formula & symmetry & theory & ΔE$_{f}$ [eV/atom] \\
\hline
GaAl3Te6 & P1 & r2SCAN+rVV10 & -0.49 \\
La2AsF2 & P-3m1 & r2SCAN & -3.09 \\